First-principles data

VNi (P4/mmm) was studied in revTPSS, where its electronic DOS in a window of about ±0.2 eV centered on the Fermi energy equals 0.904 states/eV per atom and its average Fermi velocity equals 3.732 10⁵ m/s.
Nb4W2Mo3 (P-3m1) was studied in optB86b-vdW, where its electronic DOS in a window of about ±0.2 eV centered on the Fermi energy equals 0.523 states/eV per atom.
C11b Ti2Pd (ε_biax = -3% in the (100) plane) was studied in HSE06, where its electronic DOS in a window of about ±0.2 eV centered on the Fermi energy equals 0.479 states/eV per atom, its average Fermi velocity equals 5.520 10⁵ m/s, its energy relative to the unstrained structure equals 24.38 meV/atom and its mean in-plane stress (negative in compression) equals -8.155 GPa.
Pb2CaSbBr2Cl (P4/mmm) was studied in HISS, where its electronic DOS in a window of about ±0.2 eV centered on the Fermi energy equals 0.078 states/eV per atom.
IrRhZnAl (F-43m) was studied in LAK, where its electronic DOS in a window of about ±0.2 eV centered on the Fermi energy equals 0.232 states/eV per atom and its average Fermi velocity equals 9.900 10⁵ m/s.
Mo3TiC2Ge2 (P3m1) was studied in PBEsol (remark: doubtful), where its electronic DOS in a window of about ±0.2 eV centered on the Fermi energy equals 0.454 states/eV per atom.
BaScPd2Ga2 (P-3m1) was studied in optB88-vdW, where its electronic DOS in a window of about ±0.2 eV centered on the Fermi energy equals 0.754 states/eV per atom.
Within MS0, AuAg2In (P4/mmm) is found to have an electronic DOS in a window of about ±0.2 eV centered on the Fermi energy of 0.271 states/eV per atom and an average Fermi velocity of 12.56 10⁵ m/s.
W2IrCo (I4/mmm) was studied in SCAN, where its electronic DOS in a window of about ±0.2 eV centered on the Fermi energy equals 0.428 states/eV per atom and its average Fermi velocity equals 7.016 10⁵ m/s.
Within HSE06, ZrNiCuZn (F-43m) (on the lattice of TiNiCuZn) (remark: doubtful: the cells may be in different spin or electronic states, so their differences needn't come from the stated change) is found to have an electronic DOS in a window of about ±0.2 eV centered on the Fermi energy of 0.570 states/eV per atom.
HfAuCd2 (F-43m) was studied in vdW-DF3-opt2, where its electronic DOS in a window of about ±0.2 eV centered on the Fermi energy equals 0.390 states/eV per atom, its average Fermi velocity equals 6.368 10⁵ m/s, its shear modulus (VRH average) equals 28.01 GPa, its VRH Young's modulus equals 77.71 GPa, its elastic stiffness c11 equals 125.4 GPa and its elastic stiffness c12 equals 109.5 GPa.
Within BLYP, Ir5Tl (Cmmm) (in the Pt5Tl lattice) is found to have an electronic DOS in a window of about ±0.2 eV centered on the Fermi energy of 1.442 states/eV per atom.
Within HISS, Zr6PtPd (Pm-3) is found to have an electronic DOS in a window of about ±0.2 eV centered on the Fermi energy of 0.660 states/eV per atom.
Ti3WAl2 (P4/mmm) was studied in r2SCAN, where its electronic DOS in a window of about ±0.2 eV centered on the Fermi energy equals 0.592 states/eV per atom, its intraband plasma frequency ω_p (isotropic average) equals 2.796 eV, its ab-plane unscreened plasma frequency equals 3.245 eV, its Drude plasma energy ħω_p along the c axis equals 1.542 eV, its ρ_0λ averaged over transport directions equals 18.88 10⁻¹⁶ Ω m² and its product of resistivity and electron mean free path in the ab plane equals 14.74 10⁻¹⁶ Ω m².
Within r2SCAN, BaNi2Ga2 (I4/mmm) is found to have an electronic DOS in a window of about ±0.2 eV centered on the Fermi energy of 0.633 states/eV per atom, an intraband plasma frequency ω_p (isotropic average) of 4.957 eV, an ab-plane unscreened plasma frequency of 5.671 eV, a Drude plasma energy ħω_p along the c axis of 3.065 eV, a ρ_0λ averaged over transport directions of 11.57 10⁻¹⁶ Ω m² and a product of resistivity and electron mean free path in the ab plane of 8.903 10⁻¹⁶ Ω m².
TiTa3Si2 (Fmm2) was studied in PBEsol, where its electronic DOS in a window of about ±0.2 eV centered on the Fermi energy equals 0.612 states/eV per atom, its shear modulus (VRH average) equals 126.9 GPa, its VRH Young's modulus equals 316.6 GPa, its Poisson's ratio from the Hill-averaged bulk and shear moduli equals 0.247, its longitudinal acoustic velocity (polycrystalline average) equals 5.741 km/s and its S-wave velocity of the polycrystalline material equals 3.328 km/s.
fluorite-type LuH2 (Fm-3m) (+4.5% shear strain between [001] and [110]) was studied in HSE06, where its electronic DOS in a window of about ±0.2 eV centered on the Fermi energy equals 0.161 states/eV per atom, its average Fermi velocity equals 8.741 10⁵ m/s, its energy relative to the unstrained structure equals 5.494 meV/atom and its shear stress component equals 3.717 GPa.
Within HSE06, Mg6In2N (P4/mmm) (remark: doubtful: the average over energy may be far from the value at the Fermi level itself, and can even change the other way) is found to have an electronic DOS in a window of about ±0.2 eV centered on the Fermi energy of 0.272 states/eV per atom.
YPd (Cmcm) was studied in r2SCAN, where its electronic DOS in a window of about ±0.2 eV centered on the Fermi energy equals 0.667 states/eV per atom and its average Fermi velocity equals 5.046 10⁵ m/s.
ordered MoAs0.5P0.5 (Pmc21) was studied in mBEEF, where its electronic DOS in a window of about ±0.2 eV centered on the Fermi energy equals 0.459 states/eV per atom.
Mg4Ag3Ga (P4/mmm) was studied in MS-B86bl, where its electronic DOS in a window of about ±0.2 eV centered on the Fermi energy equals 0.269 states/eV per atom.
Within PBEsol, MoCr7 (I4/mmm) (ε_biax = -2% in the (001) plane) is found to have an electronic DOS in a window of about ±0.2 eV centered on the Fermi energy of 0.721 states/eV per atom, an energy relative to the unstrained structure of 17.36 meV/atom and a mean in-plane stress (negative in compression) of -11.97 GPa.
Au2Sn (I4/mcm) was studied in PBEsol (remark: doubtful), where its electronic DOS in a window of about ±0.2 eV centered on the Fermi energy equals 0.322 states/eV per atom.
BaGeP (P-6m2) was studied in r²SCAN-L, where its electronic DOS in a window of about ±0.2 eV centered on the Fermi energy equals 0.452 states/eV per atom and its average Fermi velocity equals 6.130 10⁵ m/s.
Lu3TaN4 (Cmmm) was studied in OFR2, where its electronic DOS in a window of about ±0.2 eV centered on the Fermi energy equals 0.214 states/eV per atom.
Within optB86b-vdW, ZrAl2Ga (P4/mmm) is found to have an electronic DOS in a window of about ±0.2 eV centered on the Fermi energy of 0.458 states/eV per atom and an average Fermi velocity of 7.198 10⁵ m/s.
Within PBEsol+SOC, ZrIn2Al (I4/mmm) (in the ZrIn2Ga lattice) is found to have an electronic DOS in a window of about ±0.2 eV centered on the Fermi energy of 0.325 states/eV per atom and an average Fermi velocity of 6.531 10⁵ m/s.
Within r²SCAN-L, GeNb3C3Sn (Pmm2) ((001) in-plane biaxial strain of +1.5%, no out-of-plane cell relaxation) is found to have an electronic DOS in a window of about ±0.2 eV centered on the Fermi energy of 0.498 states/eV per atom.
TiPdAg2 (Pmmn) was studied in LDA, where its electronic DOS in a window of about ±0.2 eV centered on the Fermi energy equals 0.676 states/eV per atom.
ordered Hf0.5Ti0.5TaN (Pm) was studied in vdW-DF-cx, where its electronic DOS in a window of about ±0.2 eV centered on the Fermi energy equals 0.335 states/eV per atom.
Within SCAN, L12 Au3Cu (ε_biax = +1% in the (110) plane) (remark: doubtful: the k-mesh, or the interpolation on it, may be too coarse) is found to have an electronic DOS in a window of about ±0.2 eV centered on the Fermi energy of 0.317 states/eV per atom and an average Fermi velocity of 8.595 10⁵ m/s.
Within r²SCAN+D4, Ba2CuSe3 (Immm) is found to have an electronic DOS in a window of about ±0.2 eV centered on the Fermi energy of 0.122 states/eV per atom.